Simulation summary

Calculations on Li2HfWO6 in C2 (+1.6% uniaxial strain along [001]) with PBE (remark: doubtful) yield an electron band mass of 4.28 m0.
Calculations on tetragonal titanium orthosilicate (TiSiO₄) in I-4 with PBE (remark: doubtful) yield an electron band mass of 3.60 m0.
With LDA, we obtain for cobalt aluminate spinel (under uniaxial strain of -1.2% in the [110] direction) (remark: doubtful) an electron band mass of 2.20 m0.
Calculations on ScInGa2O6 in R3 with PBEsol yield an electron band mass of 0.29 m0.
Calculations on orthorhombic calcium bromide (under uniaxial strain of +0.5% in the [010] direction) with GLLB-SC yield an electron band mass of 0.36 m0.
With PBEsol, we obtain for trigonal ordered Mg₀.₁Cd₀.₁Zn₀.₈O in P3m1 (under uniaxial strain of -1% in the [1-100] direction) (remark: doubtful: the gap is so narrow that the bands may be inverted) an electron band mass of 0.15 m0.
With PBEsol, we obtain for Cd3ZnS3Se in Pm (+2.25% uniaxial strain along [010], other dimensions held) an electron band mass of 0.11 m0.
Calculations on SnSi13 in R3 with LDA yield an electron band mass of 0.25 m0.